{"formula": "gas-phase reaction InMe2(SiH3) → InMe(SiH3) + Me", "xc": "a collision-limit estimate on ωB97M-V//PBE0-D3(BJ)", "remark": "not checked against measurements", "upper limit of log10 k∞ (k∞ in s⁻¹) at 200 °C": -11.9, "upper limit of log10 k∞ (k∞ in s⁻¹) at 300 °C": -6.8, "upper limit of log10 k∞ (k∞ in s⁻¹) at 400 °C": -3.2}
{"formula": "gas-phase reaction ZnEtCl → ZnCl + Et", "xc": "a collision-limit estimate on ωB97M-V//PBE0-D3(BJ)", "remark": "not checked against measurements", "upper limit of log10 k∞ (k∞ in s⁻¹) at 200 °C": -13.1, "upper limit of log10 k∞ (k∞ in s⁻¹) at 300 °C": -7.5, "upper limit of log10 k∞ (k∞ in s⁻¹) at 400 °C": -3.6}
{"formula": "gas-phase reaction [SrCl2]2 → 2 SrCl2", "xc": "a collision-limit estimate on r2SCAN-D4//PBE0-D3(BJ)", "remark": "not checked against measurements", "upper limit of log10 k∞ (k∞ in s⁻¹) at 200 °C": -7.2, "upper limit of log10 k∞ (k∞ in s⁻¹) at 300 °C": -2.7, "upper limit of log10 k∞ (k∞ in s⁻¹) at 400 °C": 0.4}
{"formula": "gas-phase reaction TaCl4(iPr-amd) → TaCl4 + iPr-amd", "case": "iPr-amd: N,N'-diisopropylacetamidinato", "xc": "a collision-limit estimate on r2SCAN-D4//PBE0-D3(BJ)", "remark": "not checked against measurements", "upper limit of log10 k∞ (k∞ in s⁻¹) at 200 °C": -19.6, "upper limit of log10 k∞ (k∞ in s⁻¹) at 300 °C": -12.5, "upper limit of log10 k∞ (k∞ in s⁻¹) at 400 °C": -7.5}
{"formula": "gas-phase reaction SnMe3(Me-amd) → SnMe2(Me-amd) + Me", "case": "Me-amd: N,N'-dimethylacetamidinato", "xc": "a collision-limit estimate on ωB97M(2)//PBE0-D3(BJ)", "remark": "not checked against measurements", "upper limit of log10 k∞ (k∞ in s⁻¹) at 200 °C": -13.0, "upper limit of log10 k∞ (k∞ in s⁻¹) at 300 °C": -7.4, "upper limit of log10 k∞ (k∞ in s⁻¹) at 400 °C": -3.5}
{"formula": "gas-phase reaction Nb(iPr)F4 → NbF4 + iPr", "xc": "a collision-limit estimate on PBE0-D3(BJ)", "remark": "not checked against measurements", "upper limit of log10 k∞ (k∞ in s⁻¹) at 200 °C": -2.3, "upper limit of log10 k∞ (k∞ in s⁻¹) at 300 °C": 1.5, "upper limit of log10 k∞ (k∞ in s⁻¹) at 400 °C": 4.1}
{"formula": "the gas-phase reaction BF3 → BF2 + F", "xc": "a collision-limit estimate on ωB97M(2)//PBE0-D3(BJ)", "remark": "not checked against measurements", "upper limit of log10 k∞ (k∞ in s⁻¹) at 200 °C": -59.9, "upper limit of log10 k∞ (k∞ in s⁻¹) at 300 °C": -46.4, "upper limit of log10 k∞ (k∞ in s⁻¹) at 400 °C": -36.8}
{"formula": "gas-phase reaction As(NEt2)3 → As(NEt2)2 + NEt2", "xc": "a collision-limit estimate on CCSD(T)//PBE0-D3(BJ)", "remark": "not checked against measurements", "upper limit of log10 k∞ (k∞ in s⁻¹) at 200 °C": -4.8, "upper limit of log10 k∞ (k∞ in s⁻¹) at 300 °C": -0.3, "upper limit of log10 k∞ (k∞ in s⁻¹) at 400 °C": 2.8}
{"formula": "gas-phase reaction AlMe2(OEt) → AlMe(OEt) + Me", "xc": "a collision-limit estimate on r2SCAN-D4//PBE0-D3(BJ)", "remark": "not checked against measurements", "upper limit of log10 k∞ (k∞ in s⁻¹) at 200 °C": -17.2, "upper limit of log10 k∞ (k∞ in s⁻¹) at 300 °C": -11.0, "upper limit of log10 k∞ (k∞ in s⁻¹) at 400 °C": -6.7}
{"formula": "gas-phase reaction Bi(OtBu)3 → Bi(OtBu)2 + OtBu", "xc": "a collision-limit estimate on ωB97M-V//PBE0-D3(BJ)", "remark": "not checked against measurements", "upper limit of log10 k∞ (k∞ in s⁻¹) at 200 °C": -9.6, "upper limit of log10 k∞ (k∞ in s⁻¹) at 300 °C": -4.3, "upper limit of log10 k∞ (k∞ in s⁻¹) at 400 °C": -0.6}
{"formula": "gas-phase reaction Zr(iBu)4 → Zr(iBu)3 + iBu", "xc": "a collision-limit estimate on ωB97M(2)//PBE0-D3(BJ)", "remark": "not checked against measurements", "upper limit of log10 k∞ (k∞ in s⁻¹) at 200 °C": -13.0, "upper limit of log10 k∞ (k∞ in s⁻¹) at 300 °C": -7.1, "upper limit of log10 k∞ (k∞ in s⁻¹) at 400 °C": -2.9}
{"formula": "the gas-phase reaction SeHF → SeH + F", "xc": "a collision-limit estimate on ωB97M(2)//PBE0-D3(BJ)", "remark": "not checked against measurements", "upper limit of log10 k∞ (k∞ in s⁻¹) at 200 °C": -19.7, "upper limit of log10 k∞ (k∞ in s⁻¹) at 300 °C": -13.5, "upper limit of log10 k∞ (k∞ in s⁻¹) at 400 °C": -9.2}
{"formula": "the gas-phase reaction [ScMe3]2 → 2 ScMe3", "xc": "a collision-limit estimate on PBE0-D3(BJ)", "remark": "not checked against measurements", "upper limit of log10 k∞ (k∞ in s⁻¹) at 200 °C": -2.9, "upper limit of log10 k∞ (k∞ in s⁻¹) at 300 °C": 1.2, "upper limit of log10 k∞ (k∞ in s⁻¹) at 400 °C": 4.0}
{"formula": "the gas-phase reaction GaCl → Ga + Cl", "xc": "a collision-limit estimate on PBE0-D3(BJ)", "remark": "not checked against measurements", "upper limit of log10 k∞ (k∞ in s⁻¹) at 200 °C": -35.8, "upper limit of log10 k∞ (k∞ in s⁻¹) at 300 °C": -26.9, "upper limit of log10 k∞ (k∞ in s⁻¹) at 400 °C": -20.7}
{"formula": "gas-phase reaction HfCl4(py) → HfCl4 + pyridine", "case": "py: pyridine", "xc": "a collision-limit estimate on ωB97M-V//PBE0-D3(BJ)", "remark": "not checked against measurements", "upper limit of log10 k∞ (k∞ in s⁻¹) at 200 °C": 7.1, "upper limit of log10 k∞ (k∞ in s⁻¹) at 300 °C": 9.0, "upper limit of log10 k∞ (k∞ in s⁻¹) at 400 °C": 10.3}
{"formula": "gas-phase reaction Fe(CO)4(PF3) → Fe(CO)3(PF3) + CO", "xc": "a collision-limit estimate on r2SCAN-D4//PBE0-D3(BJ)", "remark": "not checked against measurements", "upper limit of log10 k∞ (k∞ in s⁻¹) at 200 °C": -1.5, "upper limit of log10 k∞ (k∞ in s⁻¹) at 300 °C": 2.1, "upper limit of log10 k∞ (k∞ in s⁻¹) at 400 °C": 4.6}
{"formula": "the gas-phase reaction Mo(cod)(CO)4 → Mo(cod)(CO)3 + CO", "case": "cod: 1,5-cyclooctadiene", "xc": "a collision-limit estimate on r2SCAN-D4//PBE0-D3(BJ)", "remark": "not checked against measurements", "upper limit of log10 k∞ (k∞ in s⁻¹) at 200 °C": 1.0, "upper limit of log10 k∞ (k∞ in s⁻¹) at 300 °C": 4.0, "upper limit of log10 k∞ (k∞ in s⁻¹) at 400 °C": 6.2}
{"formula": "gas-phase reaction Zn(NiPr2)2 → Zn(NiPr2) + NiPr2", "xc": "a collision-limit estimate on PBE0-D3(BJ)", "remark": "not checked against measurements", "upper limit of log10 k∞ (k∞ in s⁻¹) at 200 °C": -11.5, "upper limit of log10 k∞ (k∞ in s⁻¹) at 300 °C": -5.8, "upper limit of log10 k∞ (k∞ in s⁻¹) at 400 °C": -1.8}
{"formula": "gas-phase reaction LaCl → La + Cl", "xc": "a collision-limit estimate on CCSD(T)//PBE0-D3(BJ)", "remark": "not checked against measurements; a ground state's spin is unsure; spin-orbit coupling is treated only roughly", "upper limit of log10 k∞ (k∞ in s⁻¹) at 200 °C": -39.2, "upper limit of log10 k∞ (k∞ in s⁻¹) at 300 °C": -29.8, "upper limit of log10 k∞ (k∞ in s⁻¹) at 400 °C": -23.2}
{"formula": "gas-phase reaction Sr(MeCp)2 → Sr(MeCp) + MeCp", "xc": "a collision-limit estimate on PBE0-D3(BJ)", "remark": "not checked against measurements", "upper limit of log10 k∞ (k∞ in s⁻¹) at 200 °C": -18.6, "upper limit of log10 k∞ (k∞ in s⁻¹) at 300 °C": -11.9, "upper limit of log10 k∞ (k∞ in s⁻¹) at 400 °C": -7.1}
{"formula": "gas-phase reaction ZrI(OMe)3 → ZrI(OMe)2 + OMe", "xc": "a collision-limit estimate on ωB97M-V//PBE0-D3(BJ)", "remark": "not checked against measurements", "upper limit of log10 k∞ (k∞ in s⁻¹) at 200 °C": -32.6, "upper limit of log10 k∞ (k∞ in s⁻¹) at 300 °C": -23.5, "upper limit of log10 k∞ (k∞ in s⁻¹) at 400 °C": -17.1}
{"formula": "gas-phase reaction RuI2 → RuI + I", "xc": "a collision-limit estimate on ωB97M(2)//PBE0-D3(BJ)", "remark": "not checked against measurements; spin-orbit coupling is treated only roughly", "upper limit of log10 k∞ (k∞ in s⁻¹) at 200 °C": -13.2, "upper limit of log10 k∞ (k∞ in s⁻¹) at 300 °C": -8.0, "upper limit of log10 k∞ (k∞ in s⁻¹) at 400 °C": -4.4}
{"formula": "gas-phase reaction TaO(NH2)3 → TaO(NH2)2 + NH2", "xc": "a collision-limit estimate on r2SCAN-D4//PBE0-D3(BJ)", "remark": "not checked against measurements; a structure keeps a stray imaginary mode", "upper limit of log10 k∞ (k∞ in s⁻¹) at 200 °C": -27.2, "upper limit of log10 k∞ (k∞ in s⁻¹) at 300 °C": -19.4, "upper limit of log10 k∞ (k∞ in s⁻¹) at 400 °C": -13.9}
{"formula": "the gas-phase reaction ReH(CO)5 → Re(CO)5 + H", "xc": "a collision-limit estimate on ωB97M-V//PBE0-D3(BJ)", "remark": "not checked against measurements", "upper limit of log10 k∞ (k∞ in s⁻¹) at 200 °C": -18.1, "upper limit of log10 k∞ (k∞ in s⁻¹) at 300 °C": -12.0, "upper limit of log10 k∞ (k∞ in s⁻¹) at 400 °C": -7.8}
{"formula": "gas-phase reaction Cr(CO)5(CNMe) → Cr(CO)4(CNMe) + CO", "case": "CNMe: methyl isocyanide", "xc": "a collision-limit estimate on PBE0-D3(BJ)", "remark": "not checked against measurements", "upper limit of log10 k∞ (k∞ in s⁻¹) at 200 °C": -0.6, "upper limit of log10 k∞ (k∞ in s⁻¹) at 300 °C": 2.9, "upper limit of log10 k∞ (k∞ in s⁻¹) at 400 °C": 5.4}
{"formula": "the gas-phase reaction Ru(CO)4(OH2) → Ru(CO)4 + H2O", "xc": "a collision-limit estimate on ωB97M(2)//PBE0-D3(BJ)", "remark": "not checked against measurements; at the collision or kT/h limit", "upper limit of log10 k∞ (k∞ in s⁻¹) at 200 °C": 13.0, "upper limit of log10 k∞ (k∞ in s⁻¹) at 300 °C": 13.1}
{"formula": "gas-phase reaction GaCl3(thf) → GaCl3 + THF", "case": "thf: tetrahydrofuran", "xc": "a collision-limit estimate on CCSD(T)//PBE0-D3(BJ)", "remark": "not checked against measurements", "upper limit of log10 k∞ (k∞ in s⁻¹) at 200 °C": 5.0, "upper limit of log10 k∞ (k∞ in s⁻¹) at 300 °C": 7.3, "upper limit of log10 k∞ (k∞ in s⁻¹) at 400 °C": 8.9}
{"formula": "gas-phase reaction [GaCl2(SMe)]2 → 2 GaCl2(SMe)", "xc": "a collision-limit estimate on r2SCAN-D4//PBE0-D3(BJ)", "remark": "not checked against measurements", "upper limit of log10 k∞ (k∞ in s⁻¹) at 200 °C": 2.6, "upper limit of log10 k∞ (k∞ in s⁻¹) at 300 °C": 5.6, "upper limit of log10 k∞ (k∞ in s⁻¹) at 400 °C": 7.7}
{"formula": "gas-phase reaction MgCpH → MgCp + H", "xc": "a collision-limit estimate on ωB97M(2)//PBE0-D3(BJ)", "remark": "not checked against measurements", "upper limit of log10 k∞ (k∞ in s⁻¹) at 200 °C": -15.6, "upper limit of log10 k∞ (k∞ in s⁻¹) at 300 °C": -10.1, "upper limit of log10 k∞ (k∞ in s⁻¹) at 400 °C": -6.2}
{"formula": "gas-phase reaction HfCp2Cl2 → HfCpCl2 + Cp", "xc": "a collision-limit estimate on PBE0-D3(BJ)", "remark": "not checked against measurements", "upper limit of log10 k∞ (k∞ in s⁻¹) at 200 °C": -20.1, "upper limit of log10 k∞ (k∞ in s⁻¹) at 300 °C": -13.0, "upper limit of log10 k∞ (k∞ in s⁻¹) at 400 °C": -8.0}
{"formula": "gas-phase reaction TiCl3(acac) → TiCl3 + acac", "case": "acac: acetylacetonato", "xc": "a collision-limit estimate on r2SCAN-D4//PBE0-D3(BJ)", "remark": "not checked against measurements", "upper limit of log10 k∞ (k∞ in s⁻¹) at 200 °C": -22.7, "upper limit of log10 k∞ (k∞ in s⁻¹) at 300 °C": -15.2, "upper limit of log10 k∞ (k∞ in s⁻¹) at 400 °C": -9.9}
{"formula": "the gas-phase reaction Sn(vinyl)Cl3 → SnCl3 + vinyl", "xc": "a collision-limit estimate on CCSD(T)//PBE0-D3(BJ)", "remark": "not checked against measurements", "upper limit of log10 k∞ (k∞ in s⁻¹) at 200 °C": -15.6, "upper limit of log10 k∞ (k∞ in s⁻¹) at 300 °C": -9.6, "upper limit of log10 k∞ (k∞ in s⁻¹) at 400 °C": -5.3}